## LaTiBiO₆ (P312)
r²SCAN results
lowest zone-center optical phonon frequency (negative if imaginary): 77.28 cm-1

## Sn₃Ge₂Si₇ (Cm)
r²SCAN results
cell volume per atom: 23.7 Å³/atom